[r²SCAN] monoclinic ZrO2 (P21/c), C on O's site next to F on O's site, charge -1, on the O site with 4 Zr at 2.15 to 2.27 Å and the O site with 3 Zr at 2.05 to 2.16 Å (remark: such values missed their lab check, which had only other elements): initial-state ΔE_B(Zr 3d), defective minus perfect crystal, for a single atom 1.8 Å from the defect centre (lower signed value of 2 site types there) = -0.78 eV, initial-state Zr 3d core-level binding energy shift relative to the pristine crystal for an atom 1.8 Å from the defect center (higher value of 2 inequivalent site types at that distance) = -0.66 eV, initial-state Zr 3d core-level shift ΔE_B with respect to the perfect crystal for the atom at 2.8 Å from the defect centre = -0.74 eV, initial-state Zr 3d core-level shift ΔE_B with respect to the perfect crystal for the atom at 3.1 Å from the defect centre = -0.79 eV, initial-state Zr 3d core-level shift ΔE_B with respect to the perfect crystal for the atom at 3.3 Å from the defect centre = -0.03 eV